Computed values

We ran GGA-PBE on ordered CdS0.5Se0.5 (space group R-3m, rhombohedral) (ε_biax = -1.6% in the (0001) plane) and found that its out-of-plane strain ε_⊥ for the (0001) orientation is 1.429 %.

We ran GGA-PBE on Zn4SSe2Te (space group P3m1, trigonal) and found that its B_0 is 55 GPa.

When W3ReS4Se4 (space group P3m1, trigonal) is calculated with LDA (remark: doubtful: it includes the strain energy of another functional's geometry), the ΔE_f is -0.68 eV/atom.

We ran GGA-PBEsol on ScAl2N3 (space group P63mc) (+2.25% shear strain between [1-100] and [11-20]) and found that its elastic strain energy is 1.642 meV atom⁻¹ and its shear stress is 2.009 GPa.

When RuCo3GeSi3 (space group R3) (-0.75% biaxial strain in the (0001) plane) is calculated with GGA-PBEsol, the out-of-plane strain ε_⊥ for the (0001) orientation is 0.627 %.

When Cu2GaAlO4 (space group P-3m1, trigonal) is calculated with GGA-PBE, the electron band mass is 0.55 m_0.

We ran PBE+D3(BJ) on Mo2PSe2 (space group R-3m) (on the lattice of Mo2PTe2) and found that its mean NN distance is 2.519 Å and its mean bond length between the Se site and its 3 nearest neighbours is 2.684 Å.

We ran rSCAN on Ti5Al2C3 MAX phase (remark: doubtful: it includes the strain energy of another functional's geometry) and found that its ΔE_f is -0.88 eV/atom.

We ran PET-OMAD-S (machine-learned potential) on YNb3C3 (space group P-6m2) (-1.5% biaxial strain in the (0001) plane) (remark: doubtful: it relaxed to a cell whose proportions differ from the given one's by over 8%) and found that its elastic strain energy is 4.638 meV atom⁻¹ and its mean in-plane stress σ_∥ (positive = tensile) is -2.239 GPa.

When MoSSe (space group P-6m2, hexagonal) is calculated with PBE+D3(BJ), the atomic volume is 18.5 Å³ per atom.

We ran PET-OMat-S (machine-learned potential) on ZrMg3 (space group Pm-3m, cubic) (remark: without LO-TO splitting) and found that its highest optical phonon frequency at Γ is 255 1/cm.

We ran WC on a two-dimensional structure of boron antimonide and found that its valence band maximum below the vacuum level is 4.57 eV.